1. a-InGaZnO4 (cooling rate 3 K/ps), O atom (bonded to 3 In and 1 Ga at 1.88 to 2.31 Å), pristine structure from quench run 2: r2SCAN (remark: such values missed their lab check; a learned potential made the glass) ¹⁷O C_Q -2.92 MHz, quadrupolar asymmetry parameter ηQ 0.58